Computed values

* UKCsS3 (C2/c): r2SCAN+rVV10 formation energy per atom -1.6 eV per atom
* CuLa3Se6 (P21/m): r2SCAN+rVV10 formation energy per atom -1.8 eV per atom